At the r2SCAN meta-GGA level, orthorhombic Zn2PN3 (Cmc21, orthorhombic) shows a theoretical Kane energy at the minimum direct band gap of 2.28 eV. According to AMSET without the carriers' screening of phonons (r²SCAN's bands fitted to HSE06's, with spin-orbit coupling), orthorhombic Cd3TeS2 (Fdd2, orthorhombic) has a fraction of electron scattering due to polar phonons in the pure crystal at 600 K of 96 %, an n-type power factor anisotropy at 600 K (AMSET, best-axis peak over worst-axis value at the same doping) of 1.0, a peak n-type thermoelectric power factor S²σ at 600 K along the most favorable axis, from AMSET of 3.9 μW/(cm K²), an electrical conductivity at an electron concentration of 10¹⁹ cm⁻³ and 600 K (AMSET) of 147 S/cm and a μ_e (n = 10¹⁹ cm⁻³, 600 K, AMSET) of 92 cm2/V·s. According to r2SCAN meta-GGA, tetragonal CsNb4O5F (P4/mmm, tetragonal) has a volume of 13.8 A^3/atom. According to HSE06 hybrid DFT, tetragonal Sr2MnSbO6 (I4/m, tetragonal) (remark: with a line 81% as strong at 304 cm⁻¹) has a HSE06 frequency of the most intense IR mode of 640 cm-1. At the r²SCAN, at 300 K with vibrations level, o-MAX TiMo2AlC2 shows a V(300 K) from r2SCAN with phonon contributions of 12.19 A^3/atom. According to r²SCAN, intrinsic part, bands filled at 300 K, rhombohedral RuRh4 (R-3m, rhombohedral) has a r2SCAN spin Hall conductivity with spin polarization parallel to the spin current of 134 ħ/e S/cm and a r2SCAN SHC of 748 ħ/e S/cm. According to r2SCAN meta-GGA, rhombohedral Ti5Ga2C3 (R-3m, rhombohedral) has a root-mean-square band velocity at E_F of 4.56 10⁵ m/s, a plasma frequency ω_p along a of 4.20 eV, a ħω_p,b of 4.20 eV and a c-axis plasma frequency of 1.33 eV. At the r2SCAN meta-GGA level, the (111) face of monoclinic La2ZnTiO6 (P21/c, monoclinic) shows a valence band maximum below the vacuum level of 6.05 eV. At the r²SCAN+D4 level, rhombohedral BiSb (R3m, rhombohedral) shows a shear elastic modulus of 21 GPa and an elastic modulus of 53 GPa. According to r2SCAN meta-GGA, tetragonal Li2SrSiSe4 (I-42m, tetragonal) has a shear elastic modulus of 22 GPa and an elastic modulus of 55 GPa. According to Boltzmann equation in PET-MAD, on a structure that the potential relaxed and DFT didn't, cubic MgSe (F-43m, cubic) (temperature: 300, grain: 20) has an orientationally averaged κ_ph at T = 300 K from the BTE with MLIP force constants of 24.72 W m-1 K-1, a maximum directional lattice thermal conductivity κ_lat at T = 300 K (BTE with MLIP force constants) of 24.72 W m-1 K-1, a lowest directional lattice thermal conductivity at 300 K from the Boltzmann transport equation with a machine-learning interatomic potential of 24.72 W m-1 K-1, a lattice thermal conductivity anisotropy ratio κ_max/κ_min at 300 K (BTE, machine-learned potential) of 1.00, an orientation-averaged phonon thermal conductivity at 300 K excluding phonon-isotope scattering (BTE with MLIP force constants) of 27.56 W m-1 K-1 and an average fractional linewidth Γ/ω at T = 300 K from the phonon BTE with an ML potential of 0.67 %. At the r2SCAN meta-GGA level, the (103) surface of CaNiIn3 (Pnma) (no spin) shows a surface energy of 0.92 J/m². At the r²SCAN, from the optical spectrum level, filled skutterudite LaFe4Sb12 (wavelength: 633, thickness: 10) shows a plasma frequency of the Drude term of 1.47 eV. At the Boltzmann transport with scattering in proportion to the density of states (r²SCAN's bands fitted to HSE06's, with spin-orbit coupling) level, orthorhombic ZnGeAsP (I212121, orthorhombic) (temperature: 600, bands: hse06, doping: 19) shows a Seebeck coefficient α at 600 K for 10¹⁹ cm⁻³ electron doping with relaxation time τ ∝ 1/DOS of -243 uV/K and a thermopower at 600 K for 10¹⁹ cm⁻³ hole doping with a scattering rate proportional to the density of states of 274 uV/K. At the r2SCAN meta-GGA level, the (210) face of tetragonal VMo4Si3 (I4/mcm, tetragonal) shows a surface energy of 2.62 J/m². At the r2SCAN meta-GGA level, the (310) face of tetragonal ScZr2Ga2 (P4/mbm, tetragonal) shows a WF of 3.79 eV.